Relaxed structures from a DFT study of Re on Ga's site in GaAs (F-43m)

They can include metastable forms, forms that only their symmetry keeps from distorting, and reference structures, such as a clean host or a free molecule. Many lattices were held, and may come from another functional. Learned potentials proposed many of the starting structures, and made any amorphous part.

A supercell with the defect (108 As, 107 Ga and 1 Re atoms), relaxed in r2SCAN:
216
Lattice="0 0 -17.0037 17.0042 0 0 0 -17.0043 0" pbc="T T T"
Ga 14.171 -14.171 -16.997
Ga 5.667 -5.667 -17.002
Ga 2.835 -2.835 -16.997
Re 0.003 -0.003 -17.001
As 1.383 -15.622 -15.621
As 7.085 -15.587 -15.587
As 12.749 -15.585 -15.586
As 4.248 -12.755 -15.587
As 9.918 -12.753 -15.587
As 15.585 -12.749 -15.586
As 1.416 -9.919 -15.587
As 7.084 -9.92 -15.587
As 12.753 -9.918 -15.587
As 4.251 -7.086 -15.587
As 9.92 -7.084 -15.587
As 15.587 -7.085 -15.587
As 1.419 -4.255 -15.585
As 7.086 -4.251 -15.587
As 12.755 -4.248 -15.587
As 4.255 -1.419 -15.585
As 9.918 -1.416 -15.587
As 15.622 -1.383 -15.621
Ga 14.172 -16.996 -14.171
Ga 5.668 -14.172 -14.171
Ga 11.335 -14.169 -14.169
Ga 16.996 -14.171 -14.171
Ga 2.833 -11.336 -14.171
Ga 8.502 -11.336 -14.17
Ga 14.169 -11.335 -14.169
Ga 0 -8.502 -14.169
Ga 5.668 -8.502 -14.17
Ga 11.336 -8.502 -14.17
Ga 2.835 -5.669 -14.169
Ga 8.503 -5.668 -14.17
Ga 14.172 -5.668 -14.171
Ga 0.007 -2.834 -14.17
Ga 5.67 -2.836 -14.168
Ga 11.336 -2.833 -14.171
Ga 2.835 -0.007 -14.17
Ga 8.502 0 -14.169
As 4.249 -15.587 -12.755
As 9.918 -15.587 -12.753
As 1.417 -12.755 -12.756
As 7.084 -12.753 -12.754
As 12.753 -12.753 -12.753
As 4.25 -9.919 -12.753
As 9.919 -9.919 -12.753
As 15.587 -9.918 -12.753
As 1.417 -7.085 -12.753
As 7.085 -7.085 -12.753
As 12.753 -7.084 -12.754
As 4.251 -4.251 -12.753
As 9.919 -4.25 -12.753
As 15.587 -4.249 -12.755
As 7.086 -1.417 -12.753
As 12.755 -1.417 -12.756
As 15.586 -15.585 -12.749
As 1.419 -1.418 -12.749
Ga 11.338 -17.002 -11.338
Ga 2.833 -14.172 -11.336
Ga 8.501 -14.171 -11.335
Ga 14.169 -14.169 -11.334
Ga 5.668 -11.336 -11.336
Ga 11.336 -11.336 -11.336
Ga 17.002 -11.338 -11.337
Ga 2.834 -8.502 -11.336
Ga 8.502 -8.502 -11.336
Ga 14.17 -8.501 -11.335
Ga 0.002 -5.667 -11.337
Ga 5.668 -5.668 -11.336
Ga 11.336 -5.668 -11.336
Ga 2.835 -2.835 -11.335
Ga 8.502 -2.834 -11.336
Ga 14.172 -2.833 -11.336
Ga 0.001 0 -11.336
Ga 5.667 -0.002 -11.337
As 1.417 -15.587 -9.919
As 7.084 -15.588 -9.92
As 12.753 -15.587 -9.918
As 4.25 -12.754 -9.92
As 9.919 -12.753 -9.919
As 15.587 -12.753 -9.918
As 1.417 -9.92 -9.92
As 7.085 -9.919 -9.919
As 12.753 -9.919 -9.919
As 4.251 -7.085 -9.919
As 9.919 -7.085 -9.919
As 15.588 -7.084 -9.92
As 1.417 -4.251 -9.919
As 7.085 -4.251 -9.919
As 12.754 -4.25 -9.92
As 4.251 -1.417 -9.919
As 9.92 -1.417 -9.92
As 15.587 -1.417 -9.919
Ga 0 -14.17 -8.502
Ga 5.669 -14.171 -8.503
Ga 11.336 -14.171 -8.501
Ga 2.834 -11.337 -8.502
Ga 8.502 -11.336 -8.502
Ga 14.17 -11.336 -8.501
Ga 0 -8.503 -8.501
Ga 5.668 -8.502 -8.502
Ga 11.336 -8.502 -8.502
Ga 2.834 -5.668 -8.502
Ga 8.502 -5.668 -8.502
Ga 14.171 -5.669 -8.503
Ga 0 -2.834 -8.502
Ga 5.668 -2.834 -8.502
Ga 11.336 -2.834 -8.502
Ga 2.834 0 -8.502
Ga 8.503 0 -8.502
Ga 14.17 0 -8.502
As 4.251 -15.587 -7.086
As 9.92 -15.588 -7.084
As 15.587 -15.587 -7.085
As 1.417 -12.753 -7.086
As 7.085 -12.753 -7.085
As 12.753 -12.753 -7.084
As 4.251 -9.919 -7.085
As 9.919 -9.919 -7.085
As 15.588 -9.92 -7.084
As 1.417 -7.084 -7.084
As 7.085 -7.085 -7.085
As 12.753 -7.085 -7.085
As 4.25 -4.25 -7.085
As 9.919 -4.251 -7.085
As 15.587 -4.251 -7.086
As 1.416 -1.416 -7.086
As 7.084 -1.417 -7.084
As 12.753 -1.417 -7.086
Ga 5.666 -17.002 -5.666
Ga 2.835 -14.169 -5.669
Ga 8.503 -14.171 -5.668
Ga 14.171 -14.171 -5.667
Ga 0.001 -11.338 -5.666
Ga 5.668 -11.336 -5.668
Ga 11.337 -11.337 -5.667
Ga 2.834 -8.502 -5.668
Ga 8.502 -8.502 -5.668
Ga 14.17 -8.503 -5.668
Ga 5.668 -5.668 -5.668
Ga 11.336 -5.668 -5.668
Ga 17.002 -5.667 -5.666
Ga 2.833 -2.833 -5.668
Ga 8.502 -2.834 -5.668
Ga 14.169 -2.835 -5.67
Ga 0 0 -5.667
Ga 11.338 -0.001 -5.666
As 1.418 -15.585 -4.255
As 7.086 -15.587 -4.251
As 4.251 -12.753 -4.252
As 9.92 -12.753 -4.251
As 1.417 -9.918 -4.251
As 7.085 -9.919 -4.251
As 12.753 -9.92 -4.251
As 4.25 -7.084 -4.251
As 9.919 -7.085 -4.251
As 15.587 -7.086 -4.252
As 7.084 -4.25 -4.251
As 12.753 -4.251 -4.252
As 9.918 -1.417 -4.251
As 15.585 -1.418 -4.255
As 12.756 -15.586 -4.248
As 15.586 -12.756 -4.249
As 1.417 -4.248 -4.249
As 4.248 -1.417 -4.249
Ga 2.833 -16.996 -2.833
Ga 0.007 -14.171 -2.833
Ga 5.67 -14.169 -2.835
Ga 11.337 -14.171 -2.833
Ga 2.835 -11.335 -2.835
Ga 8.503 -11.336 -2.833
Ga 14.171 -11.337 -2.833
Ga 0 -8.502 -2.834
Ga 5.669 -8.501 -2.834
Ga 11.336 -8.503 -2.834
Ga 2.833 -5.668 -2.833
Ga 8.501 -5.669 -2.834
Ga 14.169 -5.669 -2.835
Ga 5.668 -2.833 -2.832
Ga 11.335 -2.835 -2.835
Ga 16.996 -2.833 -2.833
Ga 8.502 0 -2.834
Ga 14.172 -0.007 -2.833
As 4.255 -15.586 -1.419
As 9.919 -15.587 -1.417
As 15.624 -15.625 -1.38
As 7.085 -12.753 -1.417
As 12.756 -12.756 -1.418
As 1.418 -12.749 -1.419
As 4.251 -9.918 -1.418
As 9.92 -9.92 -1.417
As 15.587 -9.919 -1.417
As 1.417 -7.085 -1.417
As 7.084 -7.084 -1.416
As 12.753 -7.085 -1.418
As 9.918 -4.251 -1.418
As 15.586 -4.255 -1.419
As 4.249 -4.25 -1.418
As 1.383 -1.383 -1.382
As 7.085 -1.417 -1.417
As 12.749 -1.418 -1.419
Ga 2.833 -14.172 -0.008
Ga 8.502 -14.17 0
Ga 0 -11.337 0
Ga 5.666 -11.338 -0.002
Ga 11.338 -11.338 0.001
Ga 2.834 -8.502 0
Ga 8.502 -8.503 0
Ga 14.17 -8.502 0
Ga 0 -5.668 0
Ga 11.338 -5.666 -0.002
Ga 8.502 -2.834 0
Ga 14.171 -2.833 -0.008
Ga 5.668 0 0
Ga 11.337 0 0
